Calculated properties

Within HSE06, V_O with added Cl near the a-Al₂O₃/a-InGa₃Zn₂O₈ interface (0.3 Å deep in a-InGa₃Zn₂O₈, measured from interface 1) (remark: one site in one model; not checked against measurements) is found to have a binding energy (positive if bound) relative to a free Cl atom (charge +1 before and after) of 3.24 eV.
V_O with added Cl near the a-Al₂O₃/a-InGaZnO₄ interface (0.2 Å deep in a-InGaZnO₄, measured from interface 1) was studied in HISS (remark: one site in one model; not checked against measurements), where its binding energy (positive if bound) relative to a free Cl atom (charge +1 before and after) equals 3.65 eV and its binding energy (positive if bound) relative to a free Cl atom (Fermi level at the CBM of amorphous InGaZnO4) equals 2.80 eV.
Within HISS, an O vacancy with added Cl near the interface of amorphous HfO2 on amorphous In2O3 (2.0 Å into the amorphous HfO2 from interface 1) (remark: one site in one model; a lower structure may be missing; includes a wider rearrangement of the stack; not checked against measurements) is found to have a binding energy (positive if bound) relative to a free Cl atom (Fermi level at the VBM of amorphous In2O3) of 3.02 eV and a binding energy (positive if bound) relative to a free Cl atom (Fermi level at mid-gap of amorphous In2O3) of 1.54 eV.
Within HISS, O vacancy with added Cl near the amorphous SiO₂/amorphous InGaZnO₄ interface (model 2) (2.3 Å deep in a-InGaZnO₄, measured from interface 1) (remark: one site in one model; the defect moves or rebonds away from this site; an unsure charge correction; a lower structure may be missing; not checked against measurements) is found to have a binding energy (positive if bound) relative to a free Cl atom (Fermi level at the VBM of amorphous InGaZnO4) of -1.56 eV, a binding energy (positive if bound) relative to a free Cl atom (Fermi level at mid-gap of amorphous InGaZnO4) of 0.22 eV and a binding energy (positive if bound) relative to a free Cl atom (Fermi level at the CBM of amorphous InGaZnO4) of 2.00 eV.
a Si dangling bond (backed by two Si and one Ge) with added Cl near the interface of HfO2/SiO2 on Si0.75Ge0.25(001) strained to Si (0.5 Å inside Si₀.₇₅Ge₀.₂₅ from interface 1, the top Si₀.₇₅Ge₀.₂₅ (001) surface capped by SiO₂) was studied in HSE06 (remark: one site in one model; the site was built around H, so may be tight; a lower structure may be missing; not checked against measurements), where its binding energy (positive if bound) relative to a free Cl atom (charge 0 before and after) equals 4.04 eV, its binding energy (positive if bound) relative to a free Cl atom (Fermi level at the VBM of Si0.75Ge0.25) equals 4.04 eV, its binding energy (positive if bound) relative to a free Cl atom (Fermi level at mid-gap of Si0.75Ge0.25) equals 4.04 eV and its binding energy (positive if bound) relative to a free Cl atom (Fermi level at the CBM of Si0.75Ge0.25) equals 3.70 eV.